formula  space group  case  method  remark  result
triclinic GaSiO3  P1, #1  -  DFT-r2SCAN  -  formation energy -2.41 eV/atom
orthorhombic Pb7Eu3  Cmmm, #65  (010) facet  DFT-r2SCAN  -  adsorption energy of whole NH3 in r2SCAN -0.75 eV
PtSnO4  I41md  -  r²SCAN, harmonic  -  lowest optical phonon at Γ (negative if imaginary) by r2SCAN 49 cm⁻¹; highest phonon at Γ without the LO shift by r2SCAN 787 cm⁻¹; lowest phonon among the waves that double the cell (negative if imaginary) by r2SCAN 79 cm⁻¹; most imaginary phonon (negative, or 0 if there is none) by r2SCAN 0 cm⁻¹; top of the phonon spectrum by r2SCAN 788 cm⁻¹; mean phonon frequency by r2SCAN 399 cm⁻¹
Pd8Se  I4/mmm  (110) surface  DFT-r2SCAN  -  surface energy 1.21 J/m2
monoclinic Ni15Fe4As  C2/m, #12  -  DFT-r2SCAN  -  net magnetic moment 1.14 μB/atom
orthorhombic HfRbF5  Cmce, #64  -  DFT-r2SCAN  -  formation energy -3.89 eV/atom
MnGaSi  I4/mmm  -  r²SCANh  -  computed band gap 0.00 eV
trigonal WAl2O6  P-31m, #162  element: Li  DFT-HSE06  -  mean binding energy of Li in the voids 1.23 eV; mean voltage on filling with Li 1.23 V; swelling on filling with Li 11.3 %; computed band gap once filled with Li 1.88 eV
rhombohedral WTa15Ag16O48  R-3, #148  -  DFT-r2SCAN  -  density 9.25 g/cm³; energy above competing phases 23 meV/atom; cohesive energy 6.06 eV/atom; states at Fermi level 0.08 per eV per atom
triclinic Bi8La10O27  P1, #1  -  DFT-r2SCAN  -  net magnetic moment 0.00 μB/atom
triclinic Mo3AlIn17O36  P1, #1  -  DFT-HSE06  -  net magnetic moment 0.00 μB/atom
rhombohedral AgCSO3F3  R-3, #148  -  DFT-HSE06  -  computed band gap 4.72 eV
tetragonal PbBeP2  I-42d, #122  -  DFT-r2SCAN  -  electronic permittivity by r2SCAN 13.78
rhombohedral Ca2PI  R-3m, #166  -  r²SCAN+U ΔSCF, scaled to measurement  -  estimated energy of Ce³⁺'s lowest 4f-5d absorption 2.36 eV
YRu2P2  I4/mmm  -  DFT-r2SCAN  -  density 7.54 g/cm³; energy above competing phases -26 meV/atom; cohesive energy 5.83 eV/atom; states at Fermi level 0.38 per eV per atom
tetragonal BeAg2GeSe4  I-4, #82  -  r²SCAN+rVV10  -  volume 22.6 Å³/atom
monoclinic NbFeTe3  P21/m, #11  -  DFT-r2SCAN  -  volume 28.3 Å³/atom
triclinic SnZnCu2Te3Se  P1, #1  (012) facet  r²SCAN+rVV10  -  surface energy 0.54 J/m2
LTT NiLa2O4  -  (113) facet  DFT-r2SCAN  -  ionization energy 4.15 eV
Li2O  Fm-3m  (110) surface  r²SCAN+rVV10  -  semilocal ionisation energy 5.04 eV; semilocal electron affinity -0.67 eV
tetragonal AlPt2NdSi  P4/nmm, #129  (201) facet  DFT-r2SCAN  -  work function 3.64 eV
monoclinic HgNa2SiTe4  C2, #5  -  r²SCAN+rVV10  -  volume 32.3 Å³/atom
rhombohedral NbCd16Bi8Sb7O48  R3, #146  -  r²SCANh  -  computed band gap 3.22 eV
monoclinic Sc6As2S  C2/m, #12  (310) facet  DFT-r2SCAN  on (310), next to Sc  barrier to splitting adsorbed NH3 in r2SCAN 0.73 eV; energy of NH3's fragments side by side in r2SCAN -2.49 eV; transition-state energy for splitting NH3 in r2SCAN -0.256 eV